First-principles data

compound  symmetry  case  theory  surface energy per unit area [J/m²]
tetragonal LuCuAs₂ (100) surface  #129  9.5 Å thick film  PBEsol  1.33